Simulation summary

[SevenNet-l3i5 (machine-learned potential)] Mg3SiO5 [P4/nmm]: formation energy per atom = -2.7 eV atom⁻¹
[DFT-PBEsol] AsCMnNa₃O₇ [P2₁/m, No. 11]: formation energy per atom = -1.6 eV atom⁻¹
[SevenNet-0 (machine-learned potential)] ZrRu2 [P63/mmc]: formation energy per atom = -0.4 eV atom⁻¹
[PET-MAD-S 1.6+D3(BJ) (machine-learned potential)] BiSbSeTe₂ [Pm, No. 6]: formation energy per atom = -0.3 eV atom⁻¹
[DFT-PBEsol] Zr2GeSiO8 [Pm]: formation energy per atom = -2.8 eV atom⁻¹
[PET-OMat-S+D3(BJ) (machine-learned potential)] AlInN₈Sc₆ [Pm, No. 6]: formation energy per atom = -1.7 eV atom⁻¹
[DFT-r2SCAN] α-molybdenum diboride: formation energy per atom = -0.3 eV atom⁻¹; vs observed: formation enthalpy = -96.2 kJ/mol (hexagonal, 298 K)
[PET-OMat-S (machine-learned potential)] La2In9Ga3 [Cm]: formation energy per atom = -0.3 eV atom⁻¹
[DFT-PBE] Cd₂STe₂Zn [P3m1, No. 156] (remark: doubtful: it includes the strain energy of another functional's geometry): formation energy per atom = -0.5 eV atom⁻¹
[DFT-PBEsol] Al2Ga2Sb3Bi [Pmm2]: formation energy per atom = -0.1 eV atom⁻¹
[DFT-PBEsol] N₃TaW₂ [P-6m2, No. 187]: formation energy per atom = -0.6 eV atom⁻¹
[PET-OMAD-S (machine-learned potential)] Cd₃Se₂Te₂Zn [Cmm2, No. 35]: formation energy per atom = -0.5 eV atom⁻¹
[DFT-PBE] Ba₂CaHf₂O₉Zr [Amm2, No. 38]: formation energy per atom = -3.3 eV atom⁻¹
[DFT-PBE] B2 nickel monoaluminide: formation energy per atom = -0.7 eV atom⁻¹; vs observed: formation enthalpy = -117 kJ/mol
[PBE+D3(BJ)] 4H-gallium(II) selenide: formation energy per atom = -0.6 eV atom⁻¹; vs observed: GaSe (phase not stated): formation enthalpy = -35 kcal/mol (298 K, combustion calorimetry)
[DFT (LDA)] S₂Se₆TaW₂Zr [Pm, No. 6] (remark: doubtful: it includes the strain energy of another functional's geometry): formation energy per atom = -0.8 eV atom⁻¹
[DFT-PBEsol] Al₂As₂Ga₃P₃ [Cm, No. 8] (remark: doubtful: it includes the strain energy of another functional's geometry): formation energy per atom = -0.4 eV atom⁻¹
[DFT-r2SCAN] TaWSi4 [Cmmm]: formation energy per atom = -0.3 eV atom⁻¹
[DFT (LDA)] MgTlY [P-62m, No. 189] (remark: doubtful: it includes the strain energy of another functional's geometry): formation energy per atom = -0.4 eV atom⁻¹
[DFT-PBE] Br₂Cl₄Cs₂Ti [Imm2, No. 44] (remark: doubtful: it includes the strain energy of another functional's geometry): formation energy per atom = -1.8 eV atom⁻¹
[MACE-MPA-0 (machine-learned potential)] CdGe₂MgO₈Zn₂ [Imm2, No. 44]: formation energy per atom = -1.8 eV atom⁻¹
[r2SCAN+rVV10] MoS₄Se₂W₂ [Cm, No. 8], 2D form, number of layers: 1 (remark: doubtful: it includes the strain energy of another functional's geometry): formation energy per atom = -0.8 eV atom⁻¹
[PET-OMat-S (machine-learned potential)] Al₅GaPSb₅ [Pm, No. 6]: formation energy per atom = -0.2 eV atom⁻¹
[MACE-MPA-0 (machine-learned potential)] FeMnNi₉Pt [P4mm, No. 99]: formation energy per atom = -0.1 eV atom⁻¹